Simulation summary

ωB97M-V/SMD//B3LYP-D4 with no outer waters predicts that the aqueous conversion of [TiOCl2(OH)(H2O)2]⁻ (distorted octahedral, singlet) to [TiOCl2(OH)]⁻ (tetrahedral, singlet) (balanced by liquid water) (remark: not checked against measurements) has a ΔG° at 25 °C of -8.7 kJ/mol.
ωB97X-D3(BJ) predicts that gaseous VO(OiPr)2⁺ (singlet, cation of: diisopropoxooxovanadium) has a shortest V–O bond length (central atom to ligand) of 1.539 Å, a longest center-to-ligand V–O distance of 1.689 Å, a θ_min(O–V–O) of 113 degrees and a largest O–V–O bond angle of 114 degrees.